Relaxed structures from a DFT study of a Si vacancy near the interface of HfO2/SiO2 on Si(001)

They can include metastable forms and reference structures, such as a clean host or a free molecule. Learned potentials proposed many of the starting structures, and made any amorphous part.

A periodic cell (H4Hf33O130Si121, charge -3, net moment 1 μB), relaxed in r2SCAN:
288
Lattice="10.8885 0 0 0 10.8885 0 1.0762 -0.3654 37.9438" pbc="T T T"
O 2.803 2.7 0.132
O 8.252 8.068 0.172
Si 3.997 3.804 0.328
Si 9.396 9.221 0.297
Si 1.547 1.7 0.438
Si 1.926 7.009 0.418
Si 7.133 6.936 0.516
Si 4.029 9.346 0.463
Si 7.449 1.741 0.607
Si 9.114 3.528 0.636
Si 0.143 8.093 1.604
Si 2.759 0.015 1.65
Si 5.609 2.689 1.711
Si 2.989 5.43 1.74
Si 8.236 5.341 1.816
Si 5.57 8.151 1.776
Si 8.406 10.843 1.765
Si 10.936 2.722 1.868
Si 1.458 9.488 3.023
Si 4.214 1.276 3.063
Si 1.512 4.122 3.078
Si 9.653 6.755 3.089
Si 6.953 9.508 3.128
Si 9.732 1.246 3.212
Si 6.875 4.043 3.184
Si 4.29 6.766 3.175
Si 2.879 2.705 4.392
Si 2.854 8.176 4.414
Si 8.299 2.642 4.473
Si 0.166 5.454 4.453
Si 8.22 8.081 4.536
Si 0.185 10.789 4.529
Si 5.524 10.761 4.528
Si 5.609 5.411 4.564
Si 6.925 1.286 5.815
Si 1.556 1.351 5.789
Si 9.703 4.049 5.779
Si 4.186 4.061 5.813
Si 1.546 6.793 5.784
Si 9.651 9.449 5.837
Si 4.221 9.308 5.984
Si 6.795 6.763 6.063
Si 2.927 0.018 7.138
Si 0.225 2.743 7.144
Si 5.625 2.731 7.136
Si 3.1 5.663 7.146
Si 8.382 5.417 7.163
Si 0.204 8.145 7.158
Si 8.243 10.772 7.184
Si 4.974 7.507 7.817
Si 9.693 1.324 8.445
Si 1.671 4.207 8.406
Si 4.324 1.364 8.514
Si 7.014 4.069 8.512
Si 9.743 6.802 8.53
Si 6.832 9.34 8.493
Si 1.577 9.539 8.487
Si 5.698 5.672 9.623
Si 3.208 8.239 9.589
Si 11.079 0.003 9.807
Si 8.393 2.71 9.836
Si 3.005 2.844 9.786
Si 0.293 5.473 9.832
Si 5.752 0.034 9.854
Si 8.385 8.207 9.865
Si 1.61 1.421 11.019
Si 1.771 6.885 11.037
Si 9.755 4.108 11.148
Si 4.419 4.245 11.111
Si 7.044 6.806 11.186
Si 9.757 9.55 11.235
Si 4.385 9.569 11.16
Si 7.078 1.377 11.264
Si 3.003 0.121 12.363
Si 11.121 2.683 12.398
Si 8.409 5.48 12.54
Si 3.047 5.564 12.518
Si 11.239 8.192 12.466
Si 5.727 2.814 12.557
Si 5.734 8.201 12.579
Si 8.387 -0.023 12.67
Si 1.61 4.083 13.648
Si 1.721 9.632 13.717
Si 9.845 1.348 13.895
Si 4.341 1.374 13.851
Si 9.839 6.842 13.854
Si 7.071 4.141 13.988
Si 4.316 6.951 14.015
Si 7.058 9.5 14.114
Si 2.69 2.551 15.014
Si 11.008 5.203 15.022
Si 0.617 0.212 15.139
Si 8.788 2.991 15.149
Si 3.345 8.818 15.19
Si 5.155 10.456 15.176
Si 5.923 5.794 15.272
Si 8.326 7.865 15.397
O 1.636 1.422 15.567
O 9.909 4.108 15.643
O 7.156 6.772 15.726
H 0.901 5.81 16.125
O 3.107 3.341 16.384
O 8.251 2.21 16.494
H 5.42 0.017 16.577
O 11.274 10.309 16.573
O 5.196 5.451 16.705
O 2.569 8.718 16.681
O 8.996 8.103 16.903
Si 1.355 9.409 17.53
Si 2.65 3.385 17.931
O 6.535 3.569 17.869
Si 7.915 2.73 17.983
O 10.112 5.926 17.976
O 1.126 3.98 18.08
Si 5.373 4.67 18.093
Si 9.86 7.52 18.152
O 11.292 8.275 18.203
O 9.275 3.487 18.496
O 2.743 1.911 18.569
O 3.885 4.227 18.603
Si 10.559 4.505 18.634
O 2.018 10.283 18.728
O 7.483 1.518 18.944
O 5.994 5.572 19.293
Si 2.147 0.788 19.557
O 9.061 7.737 19.587
O 0.647 1.317 19.927
O 6.725 10.057 19.933
Si 7.605 0.526 20.202
O 10.765 4.754 20.212
O 9.21 0.252 20.326
Si 6.42 5.183 20.809
O 3 0.626 20.91
Si 10.42 1.039 21.034
O 7.864 4.536 21.099
Si 9.247 7.982 21.184
Hf 6.042 8.799 21.277
O 5.313 4.16 21.444
O 6.408 6.66 21.507
O 10.428 8.934 21.535
O 7.203 1.153 21.624
O 3.299 5.754 21.696
Hf 9.773 4.467 21.83
O 10.034 2.418 21.873
O 4.181 8.233 21.881
O 7.905 8.568 22.008
O 9.36 6.583 22.061
O 1.582 7.687 22.149
O 2.866 3.162 22.172
Si 3.926 4.359 22.222
O 10.982 0.26 22.34
Si 3.047 7.188 22.375
O 5.483 10.242 22.549
Hf 3.186 1.109 22.86
Hf 0.719 9.239 23.103
O 11.32 4.794 23.164
Hf 7.616 6.642 23.316
O 2.596 9.961 23.265
Hf 6.657 0.834 23.508
O 5.056 1.973 23.453
O 1.521 1.816 23.705
O 6.488 5.033 23.836
O 3.901 4.574 23.889
Hf 10.42 1.541 23.954
O 8.417 2.022 23.994
O 8.875 4.884 23.95
O 3.373 7.212 24.049
O 5.908 7.628 24.028
Hf 4.455 9.209 24.084
Hf 1.89 3.767 24.227
O 11.476 7.835 24.642
Hf 10.463 6.026 24.732
O 10.622 10.605 24.741
O 8.74 7.473 24.779
O 6.196 10.161 24.892
O 3.717 0.383 24.974
Hf 7.499 3.618 25.013
Hf 5.06 5.962 24.995
O 10.977 3.076 25.286
O 6.576 1.695 25.518
Hf 4.487 2.291 25.532
O 1.397 5.502 25.485
O 2.663 3.042 26.02
O 5.599 4.064 25.967
Hf 2.163 7.349 26.009
O 3.705 8.824 25.998
O 6.691 6.332 26.339
O 3.774 6.07 26.524
O 8.563 9.811 26.521
O 9.793 6.028 26.61
Hf 6.755 -0.182 26.744
O 1.423 0.791 26.847
Hf 8.289 7.634 26.765
Hf 10.495 10.425 26.787
O 7.988 3.793 26.907
O 1.266 9.14 26.86
Hf 3.029 10.544 26.857
O 9.893 1.459 27.06
Hf 0.91 2.734 27.182
O 4.678 0.918 27.305
O 6.462 8.868 27.562
Hf 6.487 4.952 27.886
O 9.965 7.997 27.999
O 1.941 6.941 28.075
O 7.228 1.172 28.198
O 10.35 3.94 28.222
Hf 8.841 2.521 28.372
O 2.165 3.866 28.373
O 4.857 3.751 28.496
Hf 3.372 5.5 28.506
O 8.015 6.207 28.545
Hf 9.94 5.889 28.732
O 2.764 9.762 28.834
O 5.214 6.438 28.858
O 10.608 10.358 28.884
Hf 0.833 8.544 28.965
Hf 5.539 1.921 29.16
O 0.903 1.895 29.36
O 7.262 3.504 29.398
Hf 5.732 8.377 29.38
O 5.369 10.533 29.666
O 3.682 1.544 29.88
O 11.041 6.977 30.106
Hf 2.328 3.014 30.213
O 9.25 1.906 30.271
O 2.905 5.164 30.406
O 7.347 8.241 30.364
Hf 3.561 10.395 30.509
Hf 10.874 0.519 30.58
O 9.501 4.686 30.763
O 4.368 8.51 30.894
O 0.931 9.39 30.884
O 5.813 2.525 31.232
Hf 7.889 3.265 31.381
O 1.916 0.886 31.609
O 1.026 3.726 31.665
Si 7.68 8.429 31.932
Si 10.54 4.531 31.98
O 3.474 3.406 32.083
O 7.033 4.944 32.076
Hf 11.139 7.904 32.141
O 9.145 7.873 32.183
O 9.851 0.104 32.268
O 2.36 7.244 32.273
O 7.429 9.974 32.314
Si 4.806 2.62 32.518
Hf 2.485 5.213 32.47
O 7.784 1.727 32.62
O 11.201 5.85 32.627
O 3.172 9.86 32.712
O 6.48 7.609 32.756
Si 8.381 0.267 32.92
O 4.229 1.135 32.879
O 4.694 5.972 32.947
Si 2.715 0.499 32.997
Hf 4.019 7.982 32.968
O 9.741 3.613 33.089
Si 6.343 5.957 33.095
O 5.408 3.32 33.864
O 11.133 8.737 33.941
O 1.886 0.796 34.312
O 2.417 5.216 34.428
O 8.242 0.078 34.541
O 7.147 5.843 34.507
Si 9.952 3.447 34.753
O 3.384 7.627 34.825
O 11.48 2.894 35.083
O 9.207 7.463 35.241
O 3.455 2.534 35.332
O 8.756 2.509 35.262
O 9.594 4.918 35.303
Si 5.084 2.788 35.397
Si 10.701 8.143 35.378
O 6.17 1.555 35.508
Si 1.923 1.956 35.463
Si 8.434 6.06 35.495
Si 2.407 6.463 35.46
Si 7.785 1.237 35.576
O 11.78 6.984 35.704
O 10.75 9.198 36.635
O 5.414 3.765 36.655
O 1.824 1.246 36.909
O 2.801 5.884 36.922
O 7.793 5.978 36.978
O 8.122 0.762 37.066
H 10.653 3.549 37.229
H 5.744 9.54 37.179
O 4.001 7.864 37.921

A periodic cell (H4Hf33O130Si121, charge -3, net moment 1 μB), relaxed in r2SCAN:
288
Lattice="10.8885 0 0 0 10.8885 0 1.0762 -0.3654 37.9438" pbc="T T T"
O 2.874 2.746 0.113
O 8.338 8.125 0.169
Si 4.048 3.878 0.296
Si 9.479 9.285 0.274
Si 1.616 1.753 0.436
Si 2.022 7.078 0.392
Si 7.222 6.99 0.516
Si 4.122 9.409 0.451
Si 7.519 1.819 0.59
Si 9.194 3.598 0.631
Si 0.26 8.168 1.563
Si 8.494 0.032 1.724
Si 2.848 0.077 1.651
Si 5.685 2.81 1.671
Si 3.044 5.486 1.733
Si 8.334 5.411 1.829
Si 5.649 8.205 1.766
Si 0.127 2.789 1.87
Si 4.288 1.42 3.016
Si 9.817 6.816 3.042
Si 1.557 9.537 3.032
Si 1.583 4.182 3.1
Si 7.05 9.585 3.068
Si 9.802 1.308 3.201
Si 6.933 4.135 3.188
Si 4.358 6.815 3.163
Si 5.63 0.028 4.402
Si 8.365 2.723 4.45
Si 2.962 2.797 4.435
Si 2.939 8.2 4.442
Si 8.398 8.164 4.402
Si 0.272 -0.038 4.509
Si 0.274 5.526 4.497
Si 5.657 5.489 4.589
Si 1.624 1.392 5.8
Si 6.995 1.367 5.782
Si 9.752 4.112 5.784
Si 4.359 9.509 5.82
Si 9.744 9.504 5.801
Si 4.231 4.177 5.913
Si 1.675 6.818 5.893
Si 7.008 6.911 5.878
Si 2.972 0.007 7.144
Si 8.363 -0.007 7.123
Si 5.64 2.736 7.128
Si 0.235 2.752 7.146
Si 8.379 5.469 7.15
Si 0.221 8.154 7.155
Si 5.499 8.052 7.323
Si 3.116 5.657 7.428
Si 9.727 1.364 8.449
Si 1.613 4.156 8.45
Si 6.992 9.507 8.427
Si 4.321 1.375 8.518
Si 6.97 4.111 8.488
Si 9.749 6.802 8.532
Si 1.611 9.492 8.487
Si 5.495 5.499 9.711
Si 3.045 8.028 9.682
Si 5.701 -0.011 9.836
Si 11.064 -0.044 9.803
Si 8.337 2.706 9.83
Si 2.945 2.78 9.818
Si 8.336 8.17 9.839
Si 11.112 5.425 9.866
Si 1.565 1.355 11.049
Si 6.917 6.772 11.124
Si 4.33 9.458 11.104
Si 4.333 4.108 11.219
Si 9.683 4.072 11.171
Si 1.623 6.826 11.15
Si 9.7 9.509 11.231
Si 7.019 1.339 11.256
Si 2.966 0.026 12.352
Si 11.063 2.635 12.412
Si 8.299 5.448 12.513
Si 11.118 8.147 12.535
Si 5.664 2.709 12.623
Si 2.964 5.496 12.563
Si 5.668 8.152 12.58
Si 8.33 -0.06 12.665
Si 1.537 4.023 13.689
Si 1.663 9.577 13.732
Si 4.274 1.273 13.884
Si 9.786 1.299 13.906
Si 9.716 6.787 13.875
Si 7.003 4.099 13.996
Si 4.25 6.894 14.021
Si 6.997 9.45 14.114
Si 2.63 2.488 15.036
Si 10.923 5.161 15.029
Si 0.562 0.164 15.153
Si 8.725 2.95 15.154
Si 3.281 8.75 15.208
Si 5.095 10.372 15.207
Si 5.849 5.747 15.288
Si 8.243 7.814 15.423
O 1.566 1.376 15.604
O 9.838 4.064 15.666
O 7.06 6.74 15.766
H 0.809 5.803 16.118
O 3.076 3.283 16.395
O 8.178 2.173 16.496
H 5.37 -0.08 16.61
O 11.216 10.248 16.578
O 5.118 5.395 16.715
O 2.508 8.652 16.699
O 8.93 8.06 16.92
Si 1.299 9.357 17.543
Si 2.607 3.341 17.938
O 6.489 3.541 17.892
Si 7.866 2.696 17.989
O 10.054 5.884 17.983
O 1.081 3.938 18.07
Si 5.318 4.634 18.111
Si 9.802 7.477 18.163
O 11.234 8.23 18.22
O 9.233 3.44 18.498
O 2.703 1.867 18.575
O 3.834 4.185 18.624
Si 10.515 4.462 18.632
O 1.967 10.24 18.733
O 7.438 1.48 18.945
O 5.944 5.55 19.299
Si 2.105 0.745 19.562
O 9.01 7.7 19.6
O 0.61 1.284 19.933
O 6.696 10.026 19.941
Si 7.571 0.497 20.206
O 10.736 4.714 20.208
O 9.176 0.226 20.331
Si 6.398 5.163 20.808
O 2.961 0.587 20.914
Si 10.384 1.014 21.041
O 7.844 4.518 21.089
Si 9.224 7.959 21.191
Hf 6.021 8.772 21.289
O 5.299 4.136 21.45
O 6.392 6.639 21.508
O 10.412 8.907 21.525
O 7.174 1.133 21.625
O 3.283 5.732 21.703
Hf 9.75 4.444 21.83
O 10.006 2.395 21.877
O 4.158 8.213 21.88
O 7.888 8.548 22.021
O 9.344 6.561 22.069
O 2.851 3.14 22.171
Si 3.911 4.336 22.225
O 1.561 7.663 22.154
O 10.943 0.234 22.349
Si 3.027 7.167 22.378
O 5.459 10.224 22.554
Hf 3.169 1.087 22.858
Hf 0.698 9.219 23.102
O 11.301 4.773 23.161
Hf 7.6 6.625 23.321
O 2.574 9.939 23.271
Hf 6.638 0.815 23.511
O 5.038 1.956 23.452
O 1.501 1.794 23.699
O 6.471 5.015 23.835
O 3.886 4.55 23.893
Hf 10.402 1.522 23.961
O 8.399 2.003 23.996
O 8.858 4.867 23.956
O 5.89 7.613 24.023
O 3.357 7.193 24.051
Hf 4.436 9.192 24.087
Hf 1.871 3.747 24.223
O 11.46 7.821 24.643
Hf 10.451 6.011 24.728
O 8.728 7.462 24.776
O 10.611 10.588 24.75
O 6.178 10.145 24.896
O 3.7 0.37 24.971
Hf 7.483 3.602 25.012
Hf 5.045 5.945 24.994
O 10.966 3.06 25.288
O 6.558 1.682 25.518
Hf 4.471 2.281 25.526
O 1.385 5.488 25.478
O 2.649 3.029 26.019
O 5.587 4.052 25.971
Hf 2.148 7.336 26.007
O 3.692 8.809 25.999
O 6.682 6.323 26.332
O 3.762 6.06 26.523
O 8.548 9.808 26.519
O 9.787 6.023 26.608
Hf 6.737 -0.188 26.745
Hf 8.28 7.63 26.761
Hf 10.481 10.413 26.793
O 1.413 0.781 26.852
O 7.981 3.787 26.902
O 1.258 9.133 26.858
Hf 3.017 10.534 26.853
O 9.885 1.45 27.062
Hf 0.906 2.726 27.185
O 4.668 0.911 27.302
O 6.456 8.856 27.558
Hf 6.484 4.949 27.884
O 9.962 8.002 27.988
O 1.929 6.932 28.072
O 7.222 1.171 28.196
O 10.345 3.937 28.218
Hf 8.837 2.518 28.368
O 2.164 3.865 28.372
O 4.855 3.749 28.501
Hf 3.369 5.5 28.506
O 8.012 6.209 28.54
Hf 9.939 5.89 28.726
O 2.761 9.755 28.828
O 5.214 6.436 28.856
O 10.603 10.356 28.891
Hf 0.834 8.545 28.96
Hf 5.537 1.919 29.159
O 0.909 1.895 29.362
O 7.266 3.51 29.394
Hf 5.742 8.374 29.381
O 5.367 10.527 29.659
O 3.685 1.539 29.882
O 11.038 6.984 30.101
Hf 2.336 3.016 30.213
O 9.253 1.909 30.268
O 2.908 5.168 30.406
O 7.36 8.257 30.365
Hf 3.557 10.39 30.503
Hf 10.88 0.523 30.582
O 9.512 4.692 30.756
O 4.372 8.508 30.885
O 0.951 9.395 30.88
O 5.822 2.53 31.224
Hf 7.898 3.274 31.377
O 1.924 0.893 31.616
O 1.037 3.729 31.662
Si 7.698 8.444 31.932
Si 10.553 4.538 31.971
O 3.486 3.413 32.08
O 7.057 4.956 32.084
Hf 11.158 7.908 32.133
O 9.164 7.891 32.185
O 9.862 0.12 32.276
O 2.378 7.246 32.267
O 7.444 9.988 32.322
Si 4.819 2.628 32.512
Hf 2.497 5.218 32.47
O 7.793 1.742 32.62
O 11.217 5.856 32.62
O 3.193 9.869 32.704
O 6.498 7.621 32.754
Si 8.392 0.284 32.926
O 4.245 1.146 32.884
Si 2.733 0.507 32.999
O 4.719 5.982 32.954
Hf 4.042 7.988 32.956
O 9.758 3.623 33.083
Si 6.369 5.97 33.103
O 5.432 3.338 33.847
O 11.177 8.75 33.927
O 1.916 0.806 34.323
O 2.438 5.239 34.429
O 8.253 0.107 34.549
O 7.183 5.87 34.513
Si 9.979 3.47 34.745
O 3.407 7.658 34.813
O 11.504 2.908 35.077
O 9.248 7.495 35.235
O 8.776 2.545 35.257
O 3.478 2.568 35.319
O 9.634 4.947 35.288
Si 5.106 2.827 35.385
Si 10.745 8.17 35.368
O 6.191 1.596 35.519
Si 1.952 1.978 35.462
Si 8.479 6.091 35.492
Si 2.441 6.492 35.454
Si 7.805 1.275 35.578
O 11.815 7.008 35.713
O 5.438 3.835 36.617
O 10.809 9.246 36.606
O 1.872 1.286 36.918
O 2.872 5.934 36.912
O 7.866 6.018 36.988
O 8.158 0.818 37.069
H 10.734 3.647 37.232
H 5.846 9.618 37.181
O 4.116 7.915 37.885

A periodic cell (H4Hf33O130Si121, charge -2), relaxed in r2SCAN:
288
Lattice="10.8885 0 0 0 10.8885 0 1.0762 -0.3654 37.9438" pbc="T T T"
O 2.901 2.78 0.096
O 8.353 8.154 0.161
Si 4.075 3.909 0.302
Si 9.499 9.307 0.286
Si 2.048 7.117 0.413
Si 1.647 1.791 0.454
Si 7.263 7.005 0.539
Si 4.139 9.452 0.471
Si 7.553 1.851 0.599
Si 9.234 3.631 0.642
Si 0.283 8.202 1.576
Si 2.877 0.133 1.683
Si 8.524 0.064 1.729
Si 5.716 2.84 1.673
Si 3.071 5.517 1.743
Si 5.667 8.22 1.762
Si 0.167 2.833 1.895
Si 8.401 5.443 1.861
Si 1.568 9.588 3.033
Si 4.309 1.497 3.061
Si 1.624 4.227 3.142
Si 9.897 6.842 3.09
Si 7.069 9.607 3.05
Si 9.833 1.339 3.205
Si 6.979 4.152 3.183
Si 4.379 6.842 3.172
Si 5.662 0.065 4.387
Si 2.929 8.232 4.42
Si 8.437 8.204 4.378
Si 0.296 0.011 4.527
Si 8.408 2.75 4.462
Si 3.012 2.904 4.529
Si 5.686 5.489 4.57
Si 0.38 5.583 4.59
Si 7.02 1.385 5.772
Si 1.648 1.45 5.821
Si 9.802 4.145 5.799
Si 7.067 6.899 5.808
Si 9.75 9.539 5.792
Si 4.335 9.561 5.761
Si 1.811 6.896 6.02
Si 4.295 4.323 6.051
Si 2.954 0.016 7.147
Si 8.345 -0.012 7.118
Si 5.653 2.73 7.115
Si 8.382 5.463 7.149
Si 5.478 8.018 7.146
Si 11.087 8.175 7.14
Si 0.311 2.843 7.188
Si 3.521 6.094 7.813
Si 9.732 1.392 8.437
Si 6.931 9.458 8.408
Si 4.306 1.381 8.505
Si 6.989 4.067 8.486
Si 1.742 4.309 8.475
Si 9.74 6.8 8.521
Si 1.538 9.532 8.484
Si 5.379 5.379 9.596
Si 2.866 7.926 9.58
Si 5.642 -0.054 9.809
Si 11.004 -0.037 9.799
Si 8.318 2.67 9.823
Si 2.905 2.763 9.815
Si 8.281 8.13 9.817
Si 11.071 5.395 9.868
Si 1.516 1.341 11.037
Si 6.804 6.72 11.031
Si 4.252 9.36 11.004
Si 6.975 1.297 11.229
Si 9.64 4.043 11.164
Si 4.296 4.052 11.22
Si 1.528 6.804 11.17
Si 9.636 9.492 11.206
Si 2.91 -0.047 12.281
Si 11.022 2.618 12.41
Si 8.203 5.416 12.449
Si 2.92 5.47 12.534
Si 5.597 8.104 12.52
Si 11.039 8.136 12.533
Si 8.277 -0.085 12.646
Si 5.622 2.662 12.609
Si 1.494 4.011 13.679
Si 1.607 9.556 13.71
Si 4.212 1.211 13.828
Si 9.621 6.757 13.826
Si 9.731 1.278 13.891
Si 6.952 4.069 13.97
Si 4.199 6.86 13.993
Si 6.932 9.409 14.064
Si 2.586 2.456 15.001
Si 10.855 5.154 14.987
Si 0.515 0.153 15.124
Si 8.678 2.94 15.133
Si 3.229 8.714 15.171
Si 5.038 10.331 15.168
Si 5.803 5.717 15.259
Si 8.179 7.788 15.394
O 1.514 1.365 15.598
O 9.792 4.051 15.658
O 7.005 6.712 15.761
H 0.71 5.841 16.073
O 3.062 3.247 16.363
O 8.122 2.181 16.487
H 5.322 -0.118 16.569
O 11.166 10.229 16.551
O 5.085 5.35 16.694
O 2.459 8.619 16.672
O 8.869 8.045 16.902
Si 1.252 9.332 17.498
Si 2.575 3.337 17.894
Si 7.844 2.694 17.981
O 6.457 3.525 17.956
O 1.054 3.947 18.033
O 9.999 5.886 17.995
Si 5.28 4.623 18.1
Si 9.75 7.483 18.141
O 11.185 8.224 18.205
O 9.214 3.434 18.493
O 2.648 1.866 18.552
O 3.794 4.169 18.611
Si 10.49 4.461 18.599
O 1.921 10.22 18.694
O 7.467 1.465 18.948
O 5.887 5.567 19.287
Si 2.035 0.73 19.495
O 8.985 7.735 19.604
O 11.427 1.26 19.886
O 6.648 10.066 19.989
Si 7.518 0.541 20.247
O 10.723 4.697 20.186
O 9.104 0.233 20.481
Si 6.367 5.177 20.781
O 2.897 0.574 20.862
Si 10.375 1.022 21.057
O 7.818 4.532 21.066
Si 9.191 7.98 21.192
Hf 5.991 8.783 21.301
O 5.279 4.143 21.444
O 6.365 6.645 21.503
O 7.048 1.222 21.633
O 10.357 8.937 21.59
O 3.25 5.755 21.671
Hf 9.717 4.461 21.788
O 10.022 2.409 21.904
O 4.137 8.231 21.893
O 7.85 8.552 22.037
O 9.318 6.569 22.056
O 2.839 3.143 22.17
Si 3.885 4.36 22.194
O 1.541 7.686 22.163
O 11.037 0.274 22.341
Si 3.007 7.18 22.377
O 5.397 10.264 22.574
Hf 3.129 1.03 22.762
O 11.28 4.804 23.138
Hf 0.682 9.231 23.122
Hf 7.579 6.623 23.312
O 2.577 9.954 23.289
Hf 6.57 0.85 23.52
O 4.888 1.947 23.571
O 1.584 1.81 23.733
O 6.462 5.003 23.823
O 3.836 4.593 23.854
O 8.852 4.864 23.95
Hf 10.429 1.541 23.956
O 8.402 1.977 24.006
O 5.877 7.609 24.035
O 3.342 7.203 24.052
Hf 4.436 9.192 24.123
Hf 1.836 3.825 24.17
Hf 10.422 6.032 24.724
O 11.453 7.832 24.666
O 10.633 10.607 24.742
O 8.719 7.449 24.774
O 6.216 10.149 24.892
Hf 7.499 3.607 25.012
Hf 5.037 5.923 24.988
O 3.712 0.331 25.064
O 10.997 3.069 25.263
O 6.571 1.676 25.535
O 1.373 5.482 25.457
Hf 4.532 2.196 25.707
O 2.71 3.013 25.901
O 5.583 4.011 25.938
Hf 2.151 7.317 26.013
O 3.712 8.77 26.03
O 6.694 6.282 26.328
O 3.754 6.023 26.51
O 8.601 9.779 26.52
O 9.79 6.008 26.603
Hf 6.816 -0.23 26.754
Hf 8.3 7.593 26.774
Hf 10.522 10.424 26.799
O 1.459 0.779 26.859
O 7.995 3.766 26.904
O 1.284 9.126 26.873
Hf 3.023 10.474 26.908
O 9.928 1.457 27.048
Hf 0.945 2.72 27.168
O 4.692 0.902 27.351
O 6.492 8.836 27.562
Hf 6.514 4.927 27.898
O 9.978 7.961 28.012
O 1.945 6.911 28.072
O 7.266 1.152 28.187
O 10.393 3.928 28.199
O 2.246 3.805 28.324
Hf 8.88 2.509 28.386
O 4.911 3.694 28.477
Hf 3.387 5.484 28.506
O 8.029 6.189 28.546
Hf 9.963 5.871 28.754
O 5.231 6.41 28.85
O 2.781 9.731 28.875
O 10.625 10.345 28.883
Hf 0.839 8.525 28.987
Hf 5.603 1.895 29.218
O 0.935 1.883 29.354
O 7.312 3.492 29.41
Hf 5.772 8.35 29.4
O 5.418 10.514 29.673
O 3.731 1.526 29.898
O 11.074 6.952 30.109
Hf 2.364 2.993 30.215
O 9.29 1.896 30.272
O 2.909 5.13 30.388
O 7.386 8.226 30.38
Hf 3.609 10.384 30.535
Hf 10.91 0.506 30.598
O 9.556 4.685 30.738
O 4.413 8.495 30.892
O 0.932 9.377 30.892
O 5.858 2.53 31.242
Hf 7.94 3.27 31.412
O 1.951 0.877 31.615
O 1.066 3.704 31.664
Si 10.589 4.523 31.965
Si 7.728 8.42 31.951
O 3.517 3.402 32.076
O 7.092 4.951 32.097
O 9.192 7.857 32.19
Hf 11.185 7.89 32.169
O 9.893 0.118 32.285
O 2.415 7.228 32.264
O 7.485 9.967 32.325
Si 4.845 2.619 32.529
Hf 2.53 5.202 32.492
O 7.816 1.72 32.614
O 11.254 5.834 32.623
O 3.215 9.857 32.698
O 6.521 7.608 32.77
Si 8.421 0.268 32.943
O 4.271 1.128 32.867
Si 2.755 0.495 33.01
O 4.746 5.966 32.961
Hf 4.073 7.972 32.979
O 9.766 3.614 33.061
Si 6.398 5.955 33.127
O 5.46 3.331 33.853
O 11.195 8.748 33.938
O 1.945 0.797 34.333
O 2.465 5.244 34.44
O 7.206 5.862 34.535
O 8.272 0.1 34.559
Si 10.001 3.464 34.739
O 3.426 7.658 34.815
O 11.528 2.903 35.051
O 8.792 2.543 35.234
O 9.269 7.494 35.239
O 3.503 2.568 35.304
O 9.664 4.947 35.263
Si 5.131 2.829 35.402
Si 10.762 8.173 35.389
O 6.214 1.595 35.525
Si 1.977 1.98 35.47
Si 8.51 6.084 35.512
Si 2.461 6.496 35.475
Si 7.828 1.275 35.59
O 11.832 7.005 35.71
O 5.467 3.854 36.613
O 10.839 9.257 36.61
O 1.894 1.311 36.931
O 2.905 5.961 36.929
O 7.922 5.998 37.012
O 8.201 0.836 37.075
H 10.771 3.668 37.234
H 5.855 9.666 37.197
O 4.122 7.969 37.894
